DFT results

- bare Cu(111), band of the in-plane vibration of H bonded to three Cu (the higher in wavenumber of 2 such; one mode per cell) at the reacting site after the step aniline → NHPh* + H* (aniline dissociates at a bond to H), 0.9 nm² cell: rev-vdW-DF2 (remark: not checked against measurements; the product may have lower forms) per-cell infrared absorption intensity for light polarized normal to the surface 0.0 km/mol
- amorphous oxide with a metal composition of In:Ga:Zn = 2:1:2, O atom (neighbours Ga at 1.87 Å (which has 4 O), Zn at 1.94 Å (4 O), Zn at 2.06 Å (4 O), Zn at 2.09 Å (4 O)), defect-free melt-quenched model 4, after rearrangement to a lower-energy configuration, 1 eV broadening, energies calibrated against the measured peak of ZnO: r²SCAN with a full core hole (remark: such values missed their lab check; a learned potential made the glass) oxygen K-edge XAS onset (0.25 Mb cross-section threshold) 532.73 eV, O K-edge absorption centroid position in the 528–548 eV window 538.50 eV, energy position of peak 1 of 2 in the O K-edge X-ray absorption near-edge structure 535.2 eV, hν at the 2nd of 2 O K-edge absorption maxima 542.2 eV
- monoclinic hafnia, molybdenum interstitial defect, μ_tot(q = -1) = 1 μB, μ_tot(q = -2) = 0 μB: HISS + one-dimensional multiphonon theory with HSE06 coupling (remark: the carrier changes its orbital on the way; such values missed their lab check badly, and real capture can be far faster) electron capture cross-section σn at 300 K via direct multiphonon emission, defect charge q = -1 before capture 3.5e-18 cm²
- uncovered (0001) face of ruthenium, C atom (in C4H12N2Ti; bonded to 3 H and N; one of 4 alike) of the adsorbed product of the step Ti(NMe2)3* → Ti(NMe2)2* + NMe2* (earlier: Ti(NMe2)4 dissociates at its bond to NMe2), adsorbed at an areal density of 0.99/nm²: r²SCAN+rVV10 (remark: the product may have lower forms) C–H bond length 1.10 Å, C–N bond length 1.46 Å, z coordinate relative to the highest non-hydrogen atom of the slab without adsorbate 2.9 Å
- nickel monosilicide (NiSi) (Pnma, no. 62), MnP prototype, b < a < c setting, [101] tensile loading, other stresses relaxed to zero: r2SCAN (remark: past the peak, where the crystal may have given way) lateral strain normal to both the tensile axis and [010] at 4.1% elongation 1.9 %
- gaseous RhCp2⁺, singlet, cation of: bis(cyclopentadienyl)rhodium: ωB97X-D3(BJ) Rh–C distance (center to ligand) 2.167 Å, ∠Cp–Rh–Cp 180 degrees
- missing O atom with S added, near the boundary of amorphous Al₂O₃ on amorphous InGaZnO₄, 0.6 Å from interface 1 on the amorphous Al₂O₃ side: HSE06 (remark: one site in one model) spin-only total magnetic moment of the supercell, charge state +1 1 μB, closest-neighbor bond length of the S atom, to Al, charge state +1 2.488 Å, IAO charge of the S atom, charge state +1 -0.16 e, highest Hirshfeld atomic spin density, on S, q = +1 0.56 μB
- the gas-phase dissociative electron attachment e⁻ + ZrCl3(NHMe) → ZrCl3⁻ + NHMe: PBE0-D3(BJ)//ωB97X-D3(BJ) (remark: not checked against measurements; a ground state's spin is unsure) thermochemical threshold Eth(0 K) 2.65 eV
- bilayer of α-In2Se3 (fourfold side down) on α-In2Se3 (fourfold side up) midway between AcBbA BcCaB and AcBbA CaAbC stacking, εxx = εyy = -2%, atomic planes listed from the bottom, A/B/C for anions and a/b/c for cations: LDA (remark: not checked against measurements; a layer's own planes slip at some shifts, so it may keep its form only by symmetry) energy difference from the AcBbA BcCaB-stacked bilayer 18.49 meV per unit cell, vdW gap d_vdW (atomic plane to atomic plane) 3.078 Å
- NH adlayer on the Si-terminated IrSi(011) surface (axes b < a < c), 1.57 nm² surface supercell: rev-vdW-DF2 (remark: not checked against measurements; the surface itself rearranges; lies above a mixture of thinner and denser layers in rev-vdW-DF2) mean reaction energy per adsorbate for forming the adlayer from NH₃(g) and H₂(g), at 12.7 nm⁻² 0.40 eV, mean reaction energy per adsorbate for forming the adlayer from NH₃(g) and H₂(g), at 14.0 nm⁻² 0.52 eV, mean reaction energy per adsorbate for forming the adlayer from NH₃(g) and H₂(g), at 14.6 nm⁻² 0.60 eV
- SiO2 on Si0.75Ge0.25(001) strained to Si, Si dangling bond (backed by two Si and one Ge, a model of the Pb1 centre) near the interface, 1.0 Å into the Si0.75Ge0.25 from interface 1, total charge 0, reaction: Si• + HF → Si-F + H: HISS (remark: one path at one site in one model; a route with other bond changes is lower; an end point may not be fully relaxed; more than one step, with one saddle converged; the path dips below its start; not checked against measurements) barrier for the forward reaction 2.10 eV
- aqueous species CuI(H₂O)₄⁺, square pyramidal, doublet: ωB97M-V/SMD//B3LYP-D4 with no outer waters IAO partial charge of Cu 1.32 e, net charge on the I ligand from IAO population analysis -0.65 e, mean IAO charge of the aqua ligands 0.08 e, IAO partial charge of the most positively charged hydrogen atom 0.444 e, electron spin population at the copper centre 0.69
- In₉Ni₄Y₁₁ (Cmmm, no. 65), r²SCAN meta-GGA geometry, axes labelled b, a, c from longest to shortest: r²SCAN + Boltzmann transport with a constant relaxation time (remark: this method missed its lab check on Hall coefficients for a constant mean free path; the mean Hall coefficient's sign depends on the scattering that is assumed; so anisotropic that a polycrystal's value can lie far from the mean) ordinary Hall coefficient for B ∥ a and ωcτ ≪ 1 at 295 K (RH < 0 for electrons) -3.84 ×10⁻¹⁰ m³/C, initial slope dρ_H/dB of the ordinary Hall resistivity for B ∥ b at 295 K (negative if electron-like) -4.73 ×10⁻¹⁰ m³/C, RH (ordinary, B → 0, B ∥ c, T = 295 K, negative if electron-like) 5.75 ×10⁻¹⁰ m³/C, directionally averaged low-field Hall coefficient R0 at T = 295 K -0.941 ×10⁻¹⁰ m³/C
- GeLuPt (Pnma, no. 62), r2SCAN-optimized geometry with lattice parameters b < a < c: PBEsol G/A (ballistic) across (001) 0.338 ×10¹⁵ S/m², G/A (ballistic) across (100) 0.405 ×10¹⁵ S/m², G/A (ballistic) across (010) 0.552 ×10¹⁵ S/m², G/A (ballistic) across (110) 0.507 ×10¹⁵ S/m², G/A (ballistic) across (101) 0.382 ×10¹⁵ S/m², G/A (ballistic) across (011) 0.513 ×10¹⁵ S/m²
- pristine W(110) compared with an amorphous Si₃N₄ surface carrying 4.3 NH₂ and 4.3 NH groups per nm², initial uptake of tricarbonyl(cycloheptatriene)molybdenum after the inhibitor trimethoxy(propyl)silane (100 Pa; a full layer wherever it stays), precursor partial pressure 10 Pa: transition-state theory on r²SCAN+rVV10 (no better than guessing on published processes) (remark: this method missed its lab check on sticking probabilities; first steps on ideal surfaces, not a film's selectivity; one patch of a glass that a learned potential made; the slab has a lower form; this approach missed its lab check on selectivity) log10 of the W(110)/Si₃N₄ uptake rate ratio at 150 °C 3.9
- Si₀.₅Ge₀.₅(001) 2×1 surface with spectator H adatoms away from the reaction site, its in-plane lattice fixed to that of Si (−2.0% strain), reaction Ge2H6(g) → GeH3* + GeH3* (dissociative adsorption; GeH3 goes to the Si atom and GeH3 to the Ge atom) at the two atoms of one dimer (bare Si and bare Ge), surface cell area 2.36 nm²: rev-vdW-DF2//r²SCAN+rVV10 (remark: r2SCAN+rVV10 missed its lab check on barriers; a lower path may exist; one random arrangement of the alloy; other bonds change too; the product isn't quite the equation's) reverse reaction barrier 1.04 eV
- reaction HF + SiF₂(SiH₃)₂ → SiF₃(SiH₃) + SiH₄ in aqueous solution, non-ionized species at 1 mol·L⁻¹ in pure water, solvent not modeled explicitly: ωB97M-V/C-PCM//B3LYP-D4 (remark: checked against only a few measurements) Gibbs free energy of reaction at 25 °C -159.9 kJ mol⁻¹
- (101)-oriented α-cristobalite SiO₂ with a single-silanol surface concentration of 4.9 × 10¹⁴ cm⁻², surface O atom (bonded to Si, and to Hf of the adsorbate; 0.4 Å below the adsorbate-free surface's top heavy atom) beside the adsorbed product of the step Hf-O-H* + ZrCl4 → Hf-O-ZrCl3* + HCl (earlier: HfCl4 binds at O-H and loses Cl as HCl, then H2O replaces the grafted group's Cl with OH, releasing HCl (three times)), adsorbed at an areal density of 0.61/nm²: PBEsol ΔSCF on r²SCAN+rVV10 geometries (remark: its lab check passed, but had no case like this; the product may have lower forms) binding energy Eb of the oxygen 1s level with respect to the vacuum level of the surface without adsorbates (calibrated to one measured line) 537.39 eV, XPS chemical shift of O 1s from the substrate component -0.55 eV
- gas-phase dissociative ionization e⁻ + C5Me5H → C5Me5 + H⁺ + 2 e⁻, parent molecule: pentamethylcyclopentadiene: ωB97M-V//ωB97X-D3(BJ) thermochemical threshold Eth(0 K) 16.74 eV
- vacant O site near the boundary between non-crystalline Al₂O₃ and non-crystalline InGaZn₄O₇, layer: amorphous InGaZn₄O₇, distance from interface 2: 0.2 Å, bonded atoms: 1 Al + 1 In + 1 Zn: HISS (remark: one site in one model; a metastable level in HSE06; the glass itself may hold the carrier; a lower structure may be missing; the same calculation in HSE06 missed its lab check) Fermi level above the amorphous InGaZn₄O₇ VBM at which charge states +2 and +1 have equal formation energy 3.37 eV
- unimolecular gas-phase decomposition of TaCl₅(CO) to TaCl₅ + CO: ωB97M-V//ωB97X-D3(BJ) (remark: not checked against measurements) bond strength (BDE, 0 K) 0.37 eV
- reaction 6 Al(CH3CH(CH2)CH3)3(g) + Ru(CO)4(g) → RuAl6(s) + 9 CH3CH(CH3)CH3(g) + 9 CH3C(CH2)CH3(g) + 4 CO(g): optB88-vdW//rev-vdW-DF2 (remark: this method missed its lab check, putting depositions too far uphill) ΔE_elec of reaction 0.67 eV, Gibbs free energy of reaction at 200 °C and 1 bar partial pressure of each gas -10.49 eV, Gibbs free energy of reaction at 300 °C and 1 bar partial pressure of each gas -12.67 eV, Gibbs free energy of reaction at 400 °C and 1 bar partial pressure of each gas -14.81 eV
- hydrolysis of the In–O bond in the In₂O₃ cluster model In(OH)₂(H₂O)-OIn(OH)₂(H₂O) by H2O in aqueous solution, hydrolysis pathway, in pure water, 3 extra water molecules treated explicitly: r²SCAN-D4/SMD//B3LYP-D4 (remark: this method missed its lab check; the metal has fewer neighbors than in many solids, so may react far more easily than its film; the metal may hold too few waters; ωB97M-V's barriers on metals are below measured ones; forms with a further bridge, which can be much lower, were left out) Δ‡G at 25 °C (greatest increase from the reactants or any preceding local minimum) 37.9 kJ mol⁻¹, log10 of the reaction rate per bond in 1/s from the Eyring equation for pure water at 25 °C 6.1
- hydrogenated amorphous silicon, with 10% H (modelled as H12Si108), reaction Si-H + H2O → Si-OH + H2 of one molecule with one Si-H bond, at one 1.5 Å bond picked as typical, with the attacked Si bonded to 2 H and 2 Si, and the leaving H to 1 Si: rev-vdW-DF2 on r²SCAN+rVV10 geometries (remark: not checked against measurements; a learned potential made the glass; some cells of the glass have a lower form) relative energy ΔE of the reactant complex (free gas + empty glass = 0) 0.08 eV
- clean RuAl(110), C atom (bonded to 2 C and O, and to Ru of the surface; one of 2 alike) of intact adsorbed acetylacetone (enol), adsorbed at an areal density of 1.00/nm²: PBEsol ΔSCF on r²SCAN+rVV10 geometries (remark: its lab check passed, but had no case like this) BE(C 1s) relative to the Fermi edge with single-line experimental calibration 286.00 eV
- bare Ta(110), ordered monolayer of the phosphonic acid C18H39O3P (R-PO(OH)2 → RPO3H* + ½ H2, R = octadecyl): BEEF-vdW on rev-vdW-DF2 geometries (remark: not checked against measurements; a small difference, which magnifies errors) differential reaction energy per molecule from 3.72 to 4.35 molecules/nm² (negative = favorable) -4.4 eV, differential reaction energy per molecule from 4.35 to 5.21 molecules/nm² (negative = favorable) -1.6 eV
- hydroxylated m-ZrO₂(1̄11) surface (4.5 bridging OH/nm²), tetrakis(dimethylamido)hafnium adsorbed on a full inhibitor layer of trimethoxy(propyl)silane (bound by Si(nPr)(OMe)3 + H* → SiC5H13O2* + CH4O; 2.3 per nm²), surface cell area 1.33 nm², p = 10 Pa: transition-state theory on HSE06-D3(BJ)//r²SCAN+rVV10 (remark: not checked against measurements; with estimated vibrations) base-10 logarithm of the equilibrium fractional coverage of the intact adsorbate at 250 °C, without reactions -8.8
- cell of 16 MgO formula units in the NaCl structure with 3 Be substituting for Mg, lowest-energy config. found, stress = 0, SG Cm, pseudocubic a ≤ b ≤ c: LDA (remark: not checked against measurements) lattice constant a 4.137 Å, lattice parameter b 4.140 Å, lattice parameter c 4.140 Å, volume per formula unit 17.73 Å³, maximum deviation of the cell angles from 90° 0.5 degrees
- gas-phase dissociative electron attachment e⁻ + Mo(EtCp)H2 → MoH2⁻ + EtCp: ωB97M-V//ωB97X-D3(BJ) (remark: not checked against measurements) thermochemical threshold Eth(0 K) 2.48 eV
- gaseous CoCl(NH2)⁻, triplet, anion of: amidochlorocobalt: ωB97X-D3(BJ) zero-point vibrational energy (ZPVE) 0.665 eV, lowest vibrational frequency in the harmonic approximation 121 1/cm, maximum harmonic vibrational wavenumber 3580 1/cm
- bixbyite In2O3 (Ia-3), Bi on In's site, on the In site with 6 O neighbours at a mean 2.19 Å, net spin 0 μB at charge +2 and 1 μB at charge +1, in a metastable form at charge +2: HISS mass-weighted atomic displacement between the relaxed +2 and +1 charge states 1.70 amu^½ Å, maximum ionic displacement between the +2 and +1 charge states 0.14 Å
- clean (110) facet of Mo, reaction MoO2Cl2 → MoO2Cl* + Cl* at a full inhibitor layer of benzaldehyde (bound by benzaldehyde → C7H5O* + ½ H2; 2.0 per nm²), less one molecule per cell,, surface cell area 1.54 nm², p = 10 Pa: transition-state theory on optB88-vdW//r²SCAN+rVV10 (remark: not checked against measurements; an upper limit; with estimated vibrations) log10 of the reactive sticking probability at 400 °C 0.0